Computed values

At the rev-vdW-DF2//r2SCAN+rVV10 level, an inhibitor layer of bis(dimethylamino)dimethylsilane (bound by SiMe2(NMe2)2 + H* → SiC4H12N* + C2H7N) on a-HfO2 (6.7 OH/nm²) (supercell area of 1.19 nm²) (remark: r2SCAN+rVV10 missed its lab check on layers' densities and losses; one patch of a glass that a learned potential made; sensitive to the site; the full layer is bonded otherwise than a lone molecule) shows a full-layer coverage, until sites run out or further molecules gain over 0.6 eV less than the first of 1.7 molecules per nm². At the r2SCAN+rVV10 level, an inhibitor layer of benzoic acid (bound by PhCOOH → C7H5O2* + ½ H2) on clean (110) surface of molybdenum (supercell area of 1.54 nm²) (remark: this method missed its lab check on layers' densities and losses) shows a full-layer coverage, until sites run out or further molecules gain over 2.0 eV less than the first of 2.0 molecules per nm². At the optB88-vdW//r2SCAN+rVV10 level, an inhibitor layer of 2,2,6,6-tetramethyl-3,5-heptanedione (enol) (bound by Hthd → C11H19O2* + ½ H2) on clean (111) surface of copper (supercell area of 1.48 nm²) (remark: r2SCAN+rVV10 missed its lab check on layers' densities and losses) shows a full-layer coverage, until sites run out or further molecules gain over 0.5 eV less than the first of 1.3 molecules per nm². At the optB88-vdW//r2SCAN+rVV10 level, an inhibitor layer of butylphosphonic acid (bound by BuPO3H2 + OH* → PC4H10O3* + H2O) on OH-terminated a-MoO3 (4.1 OH/nm²) as a model for molybdenum native oxide (supercell area of 1.46 nm²) (remark: r2SCAN+rVV10 missed its lab check on layers' densities and losses; one patch of a glass that a learned potential made; sensitive to the site; some protons have moved) shows a full-layer coverage, until sites run out or further molecules gain over 0.5 eV less than the first of 3.4 molecules per nm². According to optB88-vdW//r2SCAN+rVV10, an inhibitor layer of butylamine (bound by BuNH2 + OH* → C4H10N* + H2O) on methylated amorphous SiO2 as a model for SiOCH, with 2.8 Si–CH3 nm⁻² and 1.4 OH nm⁻² (supercell area of 1.45 nm²) (remark: r2SCAN+rVV10 missed its lab check on layers' densities and losses; another form might fill its gaps; one patch of a glass that a learned potential made; the slab may have a lower form; this layer may not form) has a full-layer coverage, until sites run out or further molecules gain over 0.6 eV less than the first of 0.7 molecules per nm². According to rev-vdW-DF2//r2SCAN+rVV10, an inhibitor layer of (dimethylamino)trimethylsilane (bound by SiMe3(NMe2) + H* → SiC3H9* + C2H7N) on hexagonal La2O3(0001) surface with a hydroxyl density of 10.0 OH/nm² (supercell area of 1.20 nm²) (remark: r2SCAN+rVV10 missed its lab check on layers' densities and losses; the slab has a lower form; this layer may not form) has a full-layer coverage, until sites run out or further molecules gain over 0.5 eV less than the first of 2.5 molecules per nm². According to HSE06-D3(BJ)//r2SCAN+rVV10, an inhibitor layer of pyrrole (bound by pyrrole → C4H4N* + H*, opening a bond of the surface) on amorphous Si3N4 with 4.3×10¹⁴ cm⁻² NH2 and 4.3×10¹⁴ cm⁻² NH (supercell area of 1.16 nm²) (remark: r2SCAN+rVV10 missed its lab check on layers' densities and losses; one more molecule would fit; one patch of a glass that a learned potential made; sensitive to the site; the slab has a lower form; this layer may not form) has a full-layer coverage, until sites run out or further molecules gain over 1.4 eV less than the first of 1.7 molecules per nm². According to rev-vdW-DF2//r2SCAN+rVV10, an inhibitor layer of acetic acid (bound by AcOH → C2H3O2* + H*) on bare C54-TiSi2(001) (1.57 nm² cell) (remark: r2SCAN+rVV10 missed its lab check on layers' densities and losses; the slab has a lower form) has a full-layer coverage, until sites run out or further molecules gain over 1.5 eV less than the first of 3.8 molecules per nm². At the HSE06-D3(BJ)//r2SCAN+rVV10 level, an inhibitor layer of (dimethylamino)trimethylsilane (bound by SiMe3(NMe2) + H* → SiC3H9* + C2H7N) on H-covered Si0.5Ge0.5(100)-(2×1) in which both atoms of every dimer carry one H each (supercell area of 1.22 nm²) (remark: r2SCAN+rVV10 missed its lab check on layers' densities and losses; this layer may not form) shows a full-layer coverage, until sites run out or further molecules gain over 0.5 eV less than the first of 2.4 molecules per nm². At the ωB97M-V//r2SCAN+rVV10 level, an inhibitor layer of acetic acid (bound by AcOH + OH* → C2H3O2* + H2O) on amorphous Ta2O5 with 4.7 OH per nm² (1.27 nm² cell) (remark: r2SCAN+rVV10 missed its lab check on layers' densities and losses; one patch of a glass that a learned potential made; the slab has a lower form) shows a full-layer coverage, until sites run out or further molecules gain over 0.9 eV less than the first of 3.9 molecules per nm². At the rev-vdW-DF2//r2SCAN+rVV10 level, an inhibitor layer of pyridine (bound by pyridine → pyridine*) on clean (0001) surface of ruthenium (supercell area of 1.57 nm²) (remark: r2SCAN+rVV10 missed its lab check on layers' densities and losses) shows a full-layer coverage, until sites run out or further molecules gain over 1.1 eV less than the first of 2.5 molecules per nm². At the ωB97M-V//r2SCAN+rVV10 level, an inhibitor layer of (3-aminopropyl)triethoxysilane (bound by APTES + OH* → SiC9H22NO3* + H2O) on a-Al2O3 (7.2 OH/nm²) (supercell area of 1.11 nm²) (remark: r2SCAN+rVV10 missed its lab check on layers' densities and losses; another form of the layer is likelier; one patch of a glass that a learned potential made; some protons have moved; the full layer is unfavourable at 200 °C and 100 Pa; the slab has a lower form) shows a full-layer coverage, until sites run out or further molecules gain over 0.8 eV less than the first of 2.7 molecules per nm². According to RPBE//r2SCAN+rVV10, an inhibitor layer of HCOOH (bound by HCOOH → CHO2* + ½ H2) on clean TiN(100) (supercell area of 1.78 nm²) (remark: r2SCAN+rVV10 missed its lab check on layers' densities and losses; its electronic state is in doubt) has a full-layer coverage, until sites run out or further molecules gain over 1.5 eV less than the first of 5.6 molecules per nm². According to optB88-vdW//r2SCAN+rVV10, an inhibitor layer of acetylacetone (enol) (bound by Hacac + OH* → C5H7O2* + H2O) on wurtzite CoO(0001) with 5.7 bridging OH per nm² (a model of native cobalt oxide) (supercell area of 1.40 nm²) (remark: r2SCAN+rVV10 missed its lab check on layers' densities and losses; this method nearly closes the oxide's gap) has a full-layer coverage, until sites run out or further molecules gain over 0.9 eV less than the first of 2.8 molecules per nm². According to r2SCAN+rVV10, an inhibitor layer of CF3COOH (bound by CF3COOH → C2OF3* + O* + ½ H2) on bare W(110) (1.48 nm² cell) (remark: this method missed its lab check on layers' densities and losses; the first product reacted further) has a full-layer coverage, until sites run out or further molecules gain over 2.0 eV less than the first of 3.4 molecules per nm². According to rev-vdW-DF2//r2SCAN+rVV10, an inhibitor layer of pyridine (bound by pyridine → C5H4N* + ½ H2) on clean (111) surface of platinum (supercell area of 1.67 nm²) (remark: r2SCAN+rVV10 missed its lab check on layers' densities and losses) has a full-layer coverage, until sites run out or further molecules gain over 1.1 eV less than the first of 4.2 molecules per nm². According to r2SCAN+rVV10, an inhibitor layer of butylphosphonic acid (bound by BuPO3H2 + OH* → PC4H10O3* + H2O) on a-TiO2 (4.1 OH/nm²) (supercell area of 1.46 nm²) (remark: this method missed its lab check on layers' densities and losses; one patch of a glass that a learned potential made) has a full-layer coverage, until sites run out or further molecules gain over 1.1 eV less than the first of 3.4 molecules per nm². At the optB88-vdW//r2SCAN+rVV10 level, an inhibitor layer of 3-hexyne (bound by hexyne + H* → C6H11*) on OH-terminated a-WO3 (4.1 OH/nm²) as a model for tungsten native oxide (supercell area of 1.46 nm²) (remark: r2SCAN+rVV10 missed its lab check on layers' densities and losses; one patch of a glass that a learned potential made) shows a full-layer coverage, until sites run out or further molecules gain over 0.5 eV less than the first of 2.7 molecules per nm². At the optB88-vdW//r2SCAN+rVV10 level, an inhibitor layer of bis(dimethylamino)dimethylsilane (bound by SiMe2(NMe2)2 → SiC6H17N2* + ½ H2) on clean (0001) surface of cobalt (supercell area of 1.47 nm²) (remark: r2SCAN+rVV10 missed its lab check on layers' densities and losses; another form might fill its gaps) shows a full-layer coverage, until sites run out or further molecules gain over 0.5 eV less than the first of 1.4 molecules per nm².